Computed values

Within RPBE on rescaled r2SCAN geometries, Cu on one Ru site paired with F displaced from the center of a second, vacant Ru site in ruthenium metal [P6₃/mmc] (supercell of 96 sites, pair distance 2.23 Å, ideal sites 2.65 Å apart, 2 shared host neighbours, F with 2 neighbouring Ru) (remark: the same calculation in r2SCAN missed its lab check on indium's pairs in Cu and Ag; may include binding to the vacancy beside F) is found to have a binding energy (positive if they attract) of 0.495 eV.
A pair of substitutional zinc (replacing copper) and interstitial hydrogen atoms in copper [Fm3̄m] (108-site supercell, pair separation 2.03 Å, 4 common host neighbors, H coordinated by 5 Cu) was studied in RPBE on rescaled r2SCAN geometries (remark: not checked against measurements), where its binding energy (positive if they attract) equals -0.117 eV.